First-principles data

compound & case & functional & remark & result \\
\hline
reaction MoCp(CO)2(NO)* → MoCp(CO)(NO)* + CO* on Mo(321) precovered with 1.8 (Cp) per nm² & surface cell area 1.67 nm² & harmonic transition-state theory on rev-vdW-DF2 & this method missed its lab check on clean surfaces' barriers; an adsorbed state may be short-lived; may be too fast, as any rise to the separated fragments isn't counted & log10 of the forward rate constant in s⁻¹ (200 °C) 8.0; log10 of the forward rate constant in s⁻¹ (300 °C) 8.8; log10 of the forward rate constant in s⁻¹ (400 °C) 9.4 \\
reaction H2* → 2 H* on Si-terminated C49-TiSi2(021) (axes a < c < b) & - & harmonic transition-state theory on rev-vdW-DF2 & this method missed its lab check on barriers; DFT didn't follow the whole path & log10 of the forward rate constant in s⁻¹ (200 °C) 8.2; log10 of the forward rate constant in s⁻¹ (300 °C) 8.5; log10 of the forward rate constant in s⁻¹ (400 °C) 8.7; log10 of the backward rate constant in s⁻¹ (300 °C, per site at unit coverages) 5.5; log10 of the reaction probability per collision from the gas (300 °C) -2.5 \\
dissociation of adsorbed SiCl3CH3 into SiCl2CH3* and Cl* on Si-terminated t-WSi2(112) (tetragonal) & - & harmonic transition-state theory on optB88-vdW//rev-vdW-DF2 & the same calculation in rev-vdW-DF2 missed its lab check on barriers & log10 of the forward rate constant in s⁻¹ (200 °C) 5.6; log10 of the forward rate constant in s⁻¹ (300 °C) 6.8; log10 of the forward rate constant in s⁻¹ (400 °C) 7.6; log10 of the backward rate constant in s⁻¹ (300 °C, per site at unit coverages) -4.9; log10 of the reaction probability per collision from the gas (300 °C) -4.9 \\
reaction Ru(cyclo[CCHCHCHCHCH])(chd)* → Ru(chd)* + cyclo[CCHCHCHCHCH]* on Ru(0001) precovered with 7.5 CO per nm² & 1.59 nm² cell, chd: 1,3-cyclohexadiene & harmonic transition-state theory on rev-vdW-DF2 & this method missed its lab check on clean surfaces' barriers & log10 of the forward rate constant in s⁻¹ (200 °C) 6.8; log10 of the forward rate constant in s⁻¹ (300 °C) 7.8; log10 of the forward rate constant in s⁻¹ (400 °C) 8.6; log10 of the backward rate constant in s⁻¹ (300 °C, per site at unit coverages) 8.8 \\
MoSi2(10-11) surface reaction CHCHCHCH* → CHCHCCH* + H* (hexagonal crystal structure, Si-terminated slab) & - & harmonic transition-state theory on RPBE//rev-vdW-DF2 & - & log10 of the forward rate constant in s⁻¹ (200 °C) 5.8; log10 of the forward rate constant in s⁻¹ (300 °C) 7.1; log10 of the forward rate constant in s⁻¹ (400 °C) 8.1; log10 of the backward rate constant in s⁻¹ (300 °C, per site at unit coverages) 3.7 \\
the reaction Al(CH3)3F* → Al(CH3)3* + F* on Rh(111) & - & harmonic transition-state theory on RPBE//rev-vdW-DF2 & a bond is so stretched that an adsorbate may be little more than its pieces; a pose with a barely broken bond is lower; only an estimate, as no saddle converged & log10 of the forward rate constant in s⁻¹ (200 °C) 4.0; log10 of the forward rate constant in s⁻¹ (300 °C) 5.3; log10 of the forward rate constant in s⁻¹ (400 °C) 6.3 \\
Si(CH3)3* → Si(CH3)2* + CH3* on Ir(111) & - & harmonic transition-state theory on optB88-vdW//rev-vdW-DF2 & the same calculation in rev-vdW-DF2 missed its lab check on barriers & log10 of the forward rate constant in s⁻¹ (200 °C) 8.6; log10 of the forward rate constant in s⁻¹ (300 °C) 9.3; log10 of the forward rate constant in s⁻¹ (400 °C) 9.8; log10 of the backward rate constant in s⁻¹ (300 °C, per site at unit coverages) 4.7 \\
surface reaction CH3N* → CH2N* + H* on the Si-terminated PtSi(011) surface (axes b < a < c) & - & harmonic transition-state theory on optB88-vdW//rev-vdW-DF2 & the same calculation in rev-vdW-DF2 missed its lab check on barriers; the surface itself rearranges & log10 of the forward rate constant in s⁻¹ (200 °C) 7.7; log10 of the forward rate constant in s⁻¹ (300 °C) 8.6; log10 of the forward rate constant in s⁻¹ (400 °C) 9.3 \\
the reaction Hf(N(CH3)2)3N* → Hf(N(CH3)2)3* + N* on Hf/N-terminated HfN(100) & - & harmonic transition-state theory on rev-vdW-DF2 & this method missed its lab check on barriers; the program warned about an electronic state & log10 of the forward rate constant in s⁻¹ (200 °C) -18.7; log10 of the forward rate constant in s⁻¹ (300 °C) -13.3; log10 of the forward rate constant in s⁻¹ (400 °C) -9.5; log10 of the backward rate constant in s⁻¹ (300 °C, per site at unit coverages) 9.8 \\
elementary step MoO(OH)Cl2* + H* → MoOCl2* + H2O* on β-Mo2N(001) with mixed Mo/N termination & - & harmonic transition-state theory on optB88-vdW//rev-vdW-DF2 & the same calculation in rev-vdW-DF2 missed its lab check on barriers & log10 of the forward rate constant in s⁻¹ (200 °C, per site at unit coverages) -7.3; log10 of the forward rate constant in s⁻¹ (300 °C, per site at unit coverages) -3.5; log10 of the forward rate constant in s⁻¹ (400 °C, per site at unit coverages) -0.9; log10 of the backward rate constant in s⁻¹ (300 °C, per site at unit coverages) 9.0 \\
conversion of adsorbed C2H5 and adsorbed oxygen into adsorbed C2H4 and adsorbed OH on Cu(111) & - & harmonic transition-state theory on r2SCAN+rVV10//rev-vdW-DF2 & the same calculation in rev-vdW-DF2 missed its lab check on barriers & log10 of the forward rate constant in s⁻¹ (200 °C, per site at unit coverages) 5.7; log10 of the forward rate constant in s⁻¹ (300 °C, per site at unit coverages) 7.0; log10 of the forward rate constant in s⁻¹ (400 °C, per site at unit coverages) 7.8; log10 of the backward rate constant in s⁻¹ (300 °C, per site at unit coverages) 2.4 \\
C2H5(ads) → CH3(ads) + CH2(ads) on NiSi2(111) with Si termination & - & harmonic transition-state theory on RPBE//rev-vdW-DF2 & - & log10 of the forward rate constant in s⁻¹ (200 °C) -15.4; log10 of the forward rate constant in s⁻¹ (300 °C) -10.4; log10 of the forward rate constant in s⁻¹ (400 °C) -6.9; log10 of the backward rate constant in s⁻¹ (300 °C, per site at unit coverages) -6.2 \\
surface reaction CH3N(CH2)CHCHN(CH2)CH3* → CH3N(CH2)CHCN(CH2)CH3* + H* on the Ni-terminated δ-Ni2Si(100) surface (axes b < a < c) & - & harmonic transition-state theory on rev-vdW-DF2 & this method missed its lab check on barriers & log10 of the forward rate constant in s⁻¹ (200 °C) 1.3; log10 of the forward rate constant in s⁻¹ (300 °C) 3.5; log10 of the forward rate constant in s⁻¹ (400 °C) 5.0; log10 of the backward rate constant in s⁻¹ (300 °C, per site at unit coverages) 9.5 \\
reaction Al(CH3CH(CH2)CH3)2(CH2CHCH2)* → Al(CH3CH(CH2)CH3)(CH2CHCH2)* + CH3CH(CH2)CH3* on Al/Co-terminated CoAl(110) & - & harmonic transition-state theory on r2SCAN+rVV10//rev-vdW-DF2 & the same calculation in rev-vdW-DF2 missed its lab check on barriers; a bond is so stretched that an adsorbate may be little more than its pieces; the program warned about an electronic state; the slab's lower magnetic state isn't used & log10 of the forward rate constant in s⁻¹ (200 °C) 9.4; log10 of the forward rate constant in s⁻¹ (300 °C) 9.8; log10 of the forward rate constant in s⁻¹ (400 °C) 10.1 \\
the reaction AlHCl* → AlH* + Cl* on Al-terminated RuAl(100) & - & harmonic transition-state theory on rev-vdW-DF2 & this method missed its lab check on barriers & log10 of the forward rate constant in s⁻¹ (200 °C) 7.8; log10 of the forward rate constant in s⁻¹ (300 °C) 8.6; log10 of the forward rate constant in s⁻¹ (400 °C) 9.2; log10 of the backward rate constant in s⁻¹ (300 °C, per site at unit coverages) 9.4 \\
the reaction SiH3SiH2SiH2* → SiH3SiH2* + SiH2* on Ni/Si-terminated NiSi(111) & - & harmonic transition-state theory on RPBE//rev-vdW-DF2 & the surface itself rearranges & log10 of the forward rate constant in s⁻¹ (200 °C) 6.0; log10 of the forward rate constant in s⁻¹ (300 °C) 7.1; log10 of the forward rate constant in s⁻¹ (400 °C) 7.8; log10 of the backward rate constant in s⁻¹ (300 °C, per site at unit coverages) 0.9 \\